Q: What does MACE-MPA-0 (machine-learned potential) give for PtCu5 in C2/m, #12 (remark: without LO-TO splitting)?
A: The top zone-centre optical mode is 230 1/cm.

Q: What does GGA-PBE give for a (100) slab of Rb2S3 in Cmc2_1, #36 (film 15.1 angstroms in thickness)?
A: The mean nearest-neighbor separation is 2.580 Å, the geometric slab thickness excluding atomic radii is 14.45 Å and the minimum interatomic distance is 2.080 Å.

Task: estimate the rev-vdW-DF2 result for substitutional antimony on the tellurium site in NbWS3Te in P3m1, #156 (at a (0001) biaxial strain of +0.8% (ordered structure's axes), site fraction 1/4) (remark: doubtful).
Answer: DOS within ~0.4 eV of EF 0.549 states/eV per atom

Q: What does PBE+D3(BJ) give for BiAs3Sb4Se6Te6 in Pm, #6?
A: The mean bond length at the Bi site for 6-fold coordination is 3.005 Å and the mean bond length at the As site for 6-fold coordination is 2.804 Å.

Task: estimate the HSE06+D3(BJ) result for the (101) surface of Bi2O2Se in I4/mmm (11.1 Å film).
Answer: calculated minimum direct energy gap 2.206 eV

Q: What does PET-MAD-S 1.6+D3(BJ) (machine-learned potential) give for InAl3Ga2N6 in P1?
A: The formation energy from the elements is -1.08 eV atom⁻¹.

Q: What does GGA-PBE give for the (0001) surface of MgAl2 in P-3m1 (14.3 Å film)?
A: The DOS within ~0.2 eV of EF is 0.412 states/eV per atom.

Task: estimate the GGA-PBEsol result for substitutional silver on the magnesium site in MgCr2O4 in I4_1/amd, #141 (on 1 of 4 sublattice sites) (remark: doubtful).
Answer: total spin magnetic moment of the cell 0.000 Bohr magnetons and maximum site-projected spin moment 2.640 Bohr magnetons